DFT results

| formula | symmetry | case | method | remark | result |
|---|---|---|---|---|---|
| GeSb2SeTe3 | - | two-dimensional structure | rSCAN | doubtful: the k-points may have missed a band edge, or a crossing of bands | computed band gap 0.36 eV |
| orthorhombic FeCoP | Pnma, no. 62 | - | PBE | - | volume 10.9 Å³ per atom |